According to DD-PBE0 on HSE06 geometries, Tc on Al's site in wurtzite AlN (P63mc) (charge -2, spin 2, about Cs symmetry, nucleus: Al with 4 N at 1.82 to 1.91 Å, 3.33 Å from the atom with the most spin, mean of 2 alike) has a quadrupole coupling eQVzz/h of ²⁷Al of -5.48 MHz and a net spin on the atom (in its Voronoi cell) of 0.010 electrons.
At the PBEsol on HSE06 geometries level, the Ca_Al-F_O complex in corundum (Al₂O₃) (charge -1, spin 1/2, about C1 symmetry, nucleus: Al with 5 O at 1.83 to 2.03 Å, with the most spin) (remark: this charge is never the stable one) shows a quadrupole coupling eQVzz/h of ²⁷Al of -6.79 MHz and a net spin on the atom (in its Voronoi cell) of 0.285 electrons.